First-principles data

Formula & Space group & Case & Method & Result \\
\hline
Ge$_5$Si & P3m1, no. 156 & Si-site Ga, sublattice concentration 1/4 & GFN1-xTB (tight binding) & computed gap between filled and empty levels 0.000 eV \\
Sb4Te5Se & Pm & P substituting for Te (site 5 of 5), 10% P & r2SCAN+D3(BJ) & computed gap between filled and empty levels 0.000 eV \\
AlSb & P3m1 & neutral Al vacancy, under +1% of biaxial strain in the (0001) plane, 36-atom cell & HSEsol & computed gap between filled and empty levels 0.048 eV; largest spin moment on one atom 0.268 μB \\
BiNa$_6$Sb & P$\bar{6}$m2, no. 187 & - & DFT-PBE & computed gap between filled and empty levels 0.000 eV \\
Ge7Si & P3m1 & P substituting for Ge (site 5 of 7), 1 in 28 & GFN1-xTB (tight binding) & computed gap between filled and empty levels 0.000 eV \\
ordered In$_{0.5}$Ga$_{0.5}$N & Cm, no. 8 & neutral Ga monovacancy (site 2 of 3), 36-atom host supercell & DFT (LDA) & computed gap between filled and empty levels 0.000 eV \\
ordered W$_{0.5}$Mo$_{0.5}$Se$_2$ & P$\bar{3}$m1, no. 164 & Se-site Bi (site 2 of 4), doped with 12.5% bismuth & hybrid DFT (HSE06) & computed gap between filled and empty levels 0.000 eV \\
Ba$_3$F$_2$In$_2$O$_5$ & I4/mmm, no. 139 & In-site Ti, sublattice concentration 1/4 & B3LYP & computed gap between filled and empty levels 0.000 eV \\
Bi$_2$Pb$_2$Te$_5$ & P$\bar{3}$m1, no. 164 & neutral Pb interstitial, 36-atom host supercell & DFT (LDA) & computed gap between filled and empty levels 0.000 eV \\
InGa2AlSb4 & P3m1 & - & DFT-PBE & computed gap between filled and empty levels 0.000 eV \\
As$_3$Ga$_2$In & P1, no. 1 & neutral Ga interstitial, 24-atom host supercell & DFT-PBEsol & computed gap between filled and empty levels 0.000 eV \\
Al$_5$GaSb$_6$ & Pm, no. 6 & neutral Sb monovacancy (site 3 of 6), 24-atom host supercell & PBE+D3(BJ) & computed gap between filled and empty levels 0.000 eV \\